Computed values

Task: estimate the ωB97X-D3(BJ) result for the transition state of the gas-phase silylation Al(N(CH3)2)3 + SiH4 → Al(N(CH3)2)2(SiH3) + HN(CH3)2 (singlet path).
Answer: imaginary frequency ν‡ (absolute value) 1400 cm-1, additional inter-reactant Al–H bond distance 1.84 Å, MBO(Al–H) for the additional bond between reactants 1 and 2 0.21 and total Hirshfeld charge of the reactant 1 fragment 0.07 e

Task: estimate the ωB97X-D3(BJ) result for the first-order saddle point on the gas-phase ligand-exchange pathway from BCl3 + SiH2I2 to BCl2I + SiH2ClI (on the S = 0 spin surface).
Answer: imaginary frequency ν‡ (absolute value) 126 cm-1 and total Hirshfeld charge of the reactant 1 fragment -0.14 e

Task: estimate the ωB97X-D3(BJ) result for the transition state of the gas-phase reaction HfCpCl3 + SiH(OSiH3)3 → HfHCpCl2 + SiCl(OSiH3)3 (singlet path; second reactant: a molecular model of a hydride; surface modeled: silica) (remark: another of the model's groups binds in the highest saddle, which may lie too low).
Answer: imaginary frequency ν‡ (absolute value) 72 cm-1, additional inter-reactant Hf–Si bond distance 2.85 Å, MBO(Hf–Si) for the additional bond between reactants 1 and 2 0.23, additional inter-reactant Hf–O bond distance 2.29 Å, MBO(Hf–O) for the additional bond between reactants 1 and 2 0.31 and total Hirshfeld charge of the reactant 1 fragment 0.05 e

Task: estimate the ωB97X-D3(BJ) result for the first-order saddle point on the gas-phase addition pathway from MoO2Br2 + NH3 to Mo(NH2O)(OH)Br2 (2-step triplet route, step 2).
Answer: imaginary frequency ν‡ (absolute value) 270 cm-1, total Hirshfeld charge of the reactant 1 fragment -0.49 e and spin density summed over the first reactant's atoms 1.94

Task: estimate the ωB97X-D3(BJ) result for the transition state of the gas-phase reaction Hf(CH3O)3Cp + B(OH)(OSiH3)2 → Hf(OB(OSiH3)2)(CH3O)3 + CpH (singlet path; second reactant: a molecular model of boron's hydroxyl; surface modeled: silica) (remark: another of the model's groups binds in the highest saddle, which may lie too low).
Answer: imaginary frequency ν‡ (absolute value) 1370 cm-1, additional inter-reactant Hf–O bond distance 2.40 Å, MBO(Hf–O) for the additional bond between reactants 1 and 2 0.20 and total Hirshfeld charge of the reactant 1 fragment 0.00 e

Task: estimate the ωB97X-D3(BJ) result for the transition state of the gas-phase protolysis CoCp(CO)2 + HCOOH → Co(HCOO)(CO)2 + CpH (triplet pathway).
Answer: imaginary frequency ν‡ (absolute value) 1344 cm-1, total Hirshfeld charge of the reactant 1 fragment 0.17 e and spin density summed over the first reactant's atoms 1.95

Q: What does ωB97X-V give for the MoOF4 + cyclo-(OSiH2OSiH2OSiH2) → MoO(OSiH2OSiH2OSiH2F)F3 transition state (gas phase) (singlet path; second reactant: a molecular model of a siloxane ring of three Si; surface modeled: silica)?
A: The imaginary frequency ν‡ (absolute value) is 188 cm-1 and the total Hirshfeld charge of the reactant 1 fragment is 0.01 e.

Q: What does ωB97X-D3(BJ) give for the transition state of the gas-phase reaction HfCpCl3 + HOSiH2OSiH2OH → Hf(OSiH2OSiH2OH)Cl3 + CpH (singlet path, step 2 of 2; path: direct proton transfer from the second OH; second reactant: a molecular model of a pair of neighbouring silanols; surface modeled: silica)?
A: The imaginary frequency ν‡ (absolute value) is 1065 cm-1, the additional inter-reactant Hf–O bond distance is 2.17 Å, the MBO(Hf–O) for the additional bond between reactants 1 and 2 is 0.56 and the total Hirshfeld charge of the reactant 1 fragment is 0.15 e.

Q: What does ωB97X-D3(BJ) give for the transition state for the gas-phase protolysis reaction SiCl4 + HCOOH → SiCl3OCHO + HCl (on the S = 0 spin surface)?
A: The imaginary frequency ν‡ (absolute value) is 214 cm-1 and the total Hirshfeld charge of the reactant 1 fragment is -0.21 e.

Task: estimate the ωB97X-D3(BJ) result for the transition state of the gas-phase ligand exchange BBr3 + AlH3 → BHBr2 + AlH2Br (singlet path, step 2 of 2).
Answer: imaginary frequency ν‡ (absolute value) 21 cm-1, additional inter-reactant B–Al bond distance 2.78 Å, MBO(B–Al) for the additional bond between reactants 1 and 2 0.13 and total Hirshfeld charge of the reactant 1 fragment -0.07 e

Q: What does ωB97X-D3(BJ) give for the transition state for the protolysis reaction Zn(C2H5)2 + (CH3)2NNH2 → Zn(CH3N(CH3)NH)(C2H5) + C2H6 in the gas phase (on the S = 0 spin surface)?
A: The imaginary frequency ν‡ (absolute value) is 1556 cm-1, the additional inter-reactant Zn–H bond distance is 1.85 Å, the MBO(Zn–H) for the additional bond between reactants 1 and 2 is 0.14 and the total Hirshfeld charge of the reactant 1 fragment is 0.06 e.

Q: What does ωB97X-D3(BJ) give for the first-order saddle point along the gas-phase silylation pathway from BCl3 + SiHCl3 to BCl2SiCl3 + HCl (on the S = 0 spin surface)?
A: The imaginary frequency ν‡ (absolute value) is 933 cm-1, the additional inter-reactant B–H bond distance is 1.43 Å, the MBO(B–H) for the additional bond between reactants 1 and 2 is 0.22 and the total Hirshfeld charge of the reactant 1 fragment is -0.13 e.

Task: estimate the ωB97X-D3(BJ) result for the transition structure for the gas-phase insertion reaction between SiH(CH3)3 and SiH2 to give CH3SiH2SiH(CH3)CH3 (on the S = 0 spin surface).
Answer: imaginary frequency ν‡ (absolute value) 374 cm-1 and total Hirshfeld charge of the reactant 1 fragment 0.08 e

Q: What does ωB97X-D3(BJ) give for the transition state of the gas-phase protolysis Rh(Me-amd)(CO)2 + HCl → RhCl(CO)2 + HMe-amd (singlet path; HMe-amd: N,N'-dimethylacetamidine, Me-amd: N,N'-dimethylacetamidinate)?
A: The imaginary frequency ν‡ (absolute value) is 47 cm-1 and the total Hirshfeld charge of the reactant 1 fragment is 0.42 e.

Q: What does ωB97X-D3(BJ) give for the TS for gas-phase activation of Si2H6 by Co(CO)3 via oxidative addition to form Co(SiH3)2(CO)3 (on the doublet potential energy surface)?
A: The imaginary frequency ν‡ (absolute value) is 230 cm-1, the additional inter-reactant Co–H bond distance is 1.98 Å, the MBO(Co–H) for the additional bond between reactants 1 and 2 is 0.17, the total Hirshfeld charge of the reactant 1 fragment is -0.03 e and the spin density summed over the first reactant's atoms is 0.88.

Q: What does ωB97X-D3(BJ) give for the transition state of the gas-phase protolysis TaCl5 + N2H4 → Ta(NH2NH)Cl4 + HCl (singlet path, step 2 of 2)?
A: The imaginary frequency ν‡ (absolute value) is 154 cm-1, the additional inter-reactant Cl–H bond distance is 2.25 Å, the MBO(Cl–H) for the additional bond between reactants 1 and 2 is 0.16 and the total Hirshfeld charge of the reactant 1 fragment is -0.32 e.

Task: estimate the ωB97X-D3(BJ) result for the first-order saddle point along the gas-phase silylation pathway from AlCl3 + SiH2Cl2 to Al(SiHCl2)Cl2 + HCl (on the S = 0 spin surface).
Answer: imaginary frequency ν‡ (absolute value) 839 cm-1, additional inter-reactant Al–H bond distance 1.86 Å, MBO(Al–H) for the additional bond between reactants 1 and 2 0.15 and total Hirshfeld charge of the reactant 1 fragment -0.01 e

Task: estimate the ωB97X-D3(BJ) result for the transition state of the gas-phase reaction HN(CH3)2 + SiH(OSiH3)3 → H2 + Si(OSiH3)3(N(CH3)2) (singlet path; second reactant: a molecular model of a hydride; surface modeled: silica).
Answer: imaginary frequency ν‡ (absolute value) 799 cm-1 and total Hirshfeld charge of the reactant 1 fragment 0.31 e

Q: What does ωB97X-D3(BJ) give for the transition state of the gas-phase abstraction Ru(CH2CHCHCH2)(PhEt) + H → Ru(cyclo[C(CHCH3)CHCHCHCHCH])(CH2CHCHCH2) + H2 (doublet path; PhEt: ethylbenzene)?
A: The imaginary frequency ν‡ (absolute value) is 1410 cm-1, the total Hirshfeld charge of the reactant 1 fragment is 0.03 e and the spin density summed over the first reactant's atoms is 0.52.

Q: What does ωB97X-D3(BJ) give for the transition state of the gas-phase silylation SiHCl3 + Si2H6 → SiH3SiHCl2 + SiH3Cl (singlet path)?
A: The imaginary frequency ν‡ (absolute value) is 274 cm-1, the r(Si–Si) for the extra bond between the two reactant fragments is 2.74 Å, the Si–Si Mayer bond order (additional bond between the reactants) is 0.31 and the total Hirshfeld charge of the reactant 1 fragment is -0.17 e.

Q: What does ωB97X-D3(BJ) give for the transition state of the gas-phase ligand exchange Ni(CH2CHCH2)Cp + AlH(CH3)2 → NiHCp + Al(CH2CHCH2)(CH3)2 (singlet path, step 1 of 2) (remark: spin-contaminated)?
A: The imaginary frequency ν‡ (absolute value) is 263 cm-1, the additional inter-reactant Ni–Al bond distance is 2.67 Å, the MBO(Ni–Al) for the additional bond between reactants 1 and 2 is 0.22, the total Hirshfeld charge of the reactant 1 fragment is 0.19 e and the magnitude of the net spin population on the first reactant's atoms is 0.02.

Task: estimate the ωB97X-D3(BJ) result for the transition state of the gas-phase oxidative addition CuCl + HI → CuHClI (triplet path).
Answer: imaginary frequency ν‡ (absolute value) 656 cm-1, total Hirshfeld charge of the reactant 1 fragment -0.10 e and spin density summed over the first reactant's atoms 1.70

Q: What does ωB97X-D3(BJ) give for the transition state of the gas-phase silylation TaF5 + SiH4 → Ta(SiH3)F4 + HF (singlet path)?
A: The imaginary frequency ν‡ (absolute value) is 200 cm-1 and the total Hirshfeld charge of the reactant 1 fragment is -0.12 e.

Task: estimate the ωB97X-D3(BJ) result for the first-order saddle point on the gas-phase ligand-exchange pathway from WO2Cl2 + AlH3 to WH(O)2Cl + AlH2Cl (step 2 of the 2-step singlet mechanism).
Answer: imaginary frequency ν‡ (absolute value) 116 cm-1, additional inter-reactant W–Al bond distance 2.90 Å, MBO(W–Al) for the additional bond between reactants 1 and 2 0.25 and total Hirshfeld charge of the reactant 1 fragment -0.08 e